Computed values

FeCoRhGa [F-43m, no. 216]
functional: r2SCAN
remark: metallic, and in good metals electrons carry most of the heat
bulk-to-shear modulus ratio: 2.39
longitudinal speed of sound: 5.81 km s⁻¹
shear wave velocity: 3.01 km s⁻¹
average acoustic velocity: 3.37 km s⁻¹
Debye characteristic temperature: 432 K
theoretical minimum κ_L: 1.2 W m-1 K-1

Na3AuIn3O8 [C2/m]
functional: r2SCAN
electron band mass: 1.20 m₀

C15 YNi2
functional: r2SCAN
N_4d(E_F) of Y in states/(eV·Y atom): 0.29
N_3d(E_F) of Ni in states/(eV·Ni atom): 0.30

Zn2WO4 [C2/c]
functional: HSE06
theoretical E_g: 1.88 eV

Cr2O2ClF [Pmm2, no. 25]
functional: r²SCAN+U+rVV10
convex hull distance ΔE_hull: 51 meV atom⁻¹
ρ: 3.96 g/cm3

Y3Mg3Cu2Ga [P-62m, no. 189]
functional: r2SCAN
Fermi-level density of states: 0.68 per eV per atom

AuAlTe2 [Ibam]
functional: r²SCAN+rVV10
DOS effective mass m*_DOS (holes): 0.53 m₀
effective density of states in the valence band at 300 K: 9.6e+18 cm^-3
energy offset between the first and second valence bands: 1.11 eV

Hf4MnIr3 [I4/mmm]
functional: r2SCAN
theoretical E_g: 0.00 eV

Ca3Ru2Ge4 [C2/m, no. 12]
functional: r2SCAN
bulk resistivity times mean free path along the axis where the product is largest: 54.1 ×10⁻¹⁶ Ω m²

VSb2 [Fddd, no. 70]
functional: r2SCAN
net spin moment: 0.00 μB per atom

apatite-type Sr10(PO4)6S
functional: r2SCAN
bulk modulus B_0: 78 GPa

La6NTe5 [C2/m, no. 12]
functional: r²SCAN+rVV10
bulk resistivity times mean free path along the axis where the product is largest: 27.4 ×10⁻¹⁶ Ω m²

ScCuZn3 [P2_1/m, no. 11]
functional: r2SCAN
bulk resistivity times mean free path along the axis where the product is largest: 23.5 ×10⁻¹⁶ Ω m²

CsAg3Se2 [P-3m1, no. 164]
functional: r²SCAN+rVV10
first-neighbor distance r(Ag–Se): 2.50 angstrom
first-neighbor distance r(Cs–Se): 3.66 angstrom

Ir3PtCu2B3 [Amm2, no. 38]
functional: r2SCAN
ħω_p: 4.62 eV
√⟨v_F²⟩: 6.35 ×10⁵ m/s
ρλ: 15.5 ×10⁻¹⁶ Ω m²
min. plasma freq.: 3.64 eV
largest principal plasma frequency: 5.05 eV
ρλ product along the best axis: 12.2 ×10⁻¹⁶ Ω m²

Tl4Bi3MnS8 [R-3m]
functional: r²SCAN+rVV10
mean atomic volume: 25.1 Å^3/atom